Calculated properties

crystal & symmetry & method & result \\
\hline
LiCs$_6$O$_2$ & Cmmm & r²SCAN & calculated density 2.86 g/cm³; energy above the lowest-energy combination of other phases 91 meV/atom; atomization energy per atom 2.10 eV per atom; density of states at the Fermi energy 0.37 per eV per atom \\
FeNbB & P-62m & GGA-PBEsol & calculated density 8.23 g/cm³; density of states at the Fermi energy 0.65 per eV per atom \\